crystal	space group	case	theory	result
In3Ga3NAs5	Pm	+0.8% uniaxial strain along [001]	GGA-PBEsol	energy relative to the unstrained cell 0.522 meV/atom; uniaxial stress, positive in tension 0.917 GPa
cubic SrTiO3	Pm-3m	-4.5% (001) biaxial strain	WC	energy relative to the unstrained cell 69.39 meV/atom; mean in-plane stress, positive in tension -22.79 GPa